| formula | method | remark | result |
|---|---|---|---|
| Mo3Ge/Ge(111) Schottky contact | r2SCAN with HSE06 band edges | - | Schottky barrier height for electrons 0.761 eV; Schottky barrier height for holes -0.108 eV |
| a-Si0.7Ti0.3O2/GaN insulator-semiconductor interface | r2SCAN with hybrid band edges | a learned potential made the glass; this method failed a lab check: barrier for electrons | electron barrier from GaN into Si0.7Ti0.3O2 1.64 eV |
| tetragonal WSi2(101) on an orthorhombic SiSe2(110) substrate | r2SCAN+rVV10 with HSE06 band edges | this method failed a lab check: a barrier's change between two metals on one substrate | Schottky barrier height for electrons 0.403 eV; Schottky barrier height for holes 2.25 eV |
| Re/InP(100) Schottky contact | r2SCAN with HSE06 band edges | this method failed a lab check: a barrier's change between two contacts on one III–V crystal; this method failed a lab check: a barrier's change between two nitrides or other such compounds on Si or Ge | Schottky barrier height for electrons 0.334 eV; Schottky barrier height for holes 1.00 eV |
| cubic LaSe(100) on a rhombohedral BaTiO3(11-20) substrate | r2SCAN+rVV10 with HSE06 band edges | this method failed a lab check: a barrier's change between two metals on one substrate | Schottky barrier height for electrons 0.207 eV; Schottky barrier height for holes 3.46 eV |
| Os(0001) on LaAlO3(10−10) (rhombohedral perovskite structure) | r2SCAN+rVV10 with HSE06 band edges | - | Schottky barrier height for electrons 2.18 eV |
| trigonal PtSe2(0001) on a cubic BaTe(100) substrate | r2SCAN+rVV10 with HSE06 band edges | this method failed a lab check: a barrier's change between two metals on one substrate | Schottky barrier height for electrons 1.65 eV; Schottky barrier height for holes 0.391 eV |
| Hf/AlGaSb2(110) Schottky contact | r2SCAN with HSE06 band edges | this method failed a lab check: a barrier's change between two contacts on one III–V crystal; this method failed a lab check: a barrier's change between two nitrides or other such compounds on Si or Ge | Schottky barrier height for electrons 0.351 eV; Schottky barrier height for holes 0.497 eV |
| cubic Mo3Ga(110) on a rhombohedral AlF3(11-20) substrate, coincidence cell 3 | r2SCAN+rVV10 with HSE06 band edges | this method failed a lab check: a barrier's change between two metals on one substrate | Schottky barrier height for electrons 2.08 eV; Schottky barrier height for holes 8.66 eV |
| GdSi2/SiGe(110) Schottky contact | r2SCAN with HSE06 band edges | 4f levels left out | Schottky barrier height for electrons 0.910 eV; Schottky barrier height for holes 0.124 eV |
| Fm-3m Ir(100) on R-3m B6P(10-11), fit 3 | r2SCAN+rVV10 with HSE06 band edges | this method failed a lab check: a barrier's change between two metals on one substrate | Schottky barrier height for electrons 1.81 eV; Schottky barrier height for holes 1.39 eV |
| hexagonal Mg(10-11) on a delafossite CuCrO2(1-102) substrate | r2SCAN+rVV10 with HSE06 band edges | this method failed a lab check: a barrier's change between two metals on one substrate | Schottky barrier height for electrons 1.50 eV; Schottky barrier height for holes 1.76 eV |
| W(110) in contact with CaTiO3(001) (orthorhombic perovskite type) | r2SCAN+rVV10 with HSE06 band edges | - | Schottky barrier height for electrons 0.0735 eV |
| tetragonal YSi2(001) on a cubic ScN(100) substrate | r2SCAN+rVV10 with HSE06 band edges | this method failed a lab check: a barrier's change between two metals on one substrate | Schottky barrier height for electrons -0.0603 eV; Schottky barrier height for holes 0.984 eV |
| P21/m MoTe2(001) on R-3m YOF(01-12) | r2SCAN+rVV10 with HSE06 band edges | this method failed a lab check: a barrier's change between two metals on one substrate | Schottky barrier height for electrons 3.65 eV; Schottky barrier height for holes 3.01 eV |
| Pm-3n Nb3Pt(111) on R-3m Ca2AsI(0001) | r2SCAN+rVV10 with HSE06 band edges | this method failed a lab check: a barrier's change between two metals on one substrate | Schottky barrier height for electrons 1.05 eV; Schottky barrier height for holes 1.05 eV |